Crystal	Symmetry	Theory	Result
LaIr3PtBe4	I4mm	r2SCAN meta-GGA	net magnetization 0.0 Bohr magnetons per atom
NbNi2	Immm	r2SCAN meta-GGA	net magnetization 0.0 Bohr magnetons per atom
SrRe4P2	Cmmm	r2SCAN meta-GGA	volume per atom 17 Å³/atom
NaCrSe2	R-3m	r2SCAN meta-GGA	bulk modulus B0 53 GPa